DFT results

[GGA-PBEsol] hexagonal TiSiC₂ in P6₃mc, (101̄0) surface, 8.4 Å thick layer: surface energy = 2.03 J/m2
[r2SCAN+rVV10] alpha-quartz SiO₂ in P3₂21, (0001) surface, 9.1 Å thick layer (remark: doubtful: it includes the strain energy of another functional's geometry): surface energy = 2.66 J/m2 [lab value: SiO2 (quartz, P3121): mean surface energy = 0.78 J/m² (powder)]
[MACE-MPA-0+D3(BJ) (machine-learned potential)] rhombohedral MgS₂ in R3̄m, (112̄0) surface, 7.9 Å thick layer: surface energy = 0.84 J/m2
[MACE-MPA-0 (machine-learned potential)] trigonal VSi₃C₄ in P3m1, (112̄0) surface, 4.7 Å thick layer: surface energy = 2.23 J/m2